First-principles data

r²SCAN run on ZrTiGe2O8 (P2/c), 2 + 2 superlattice finished: hole mass (harmonic mean over directions) = 1.741 m_e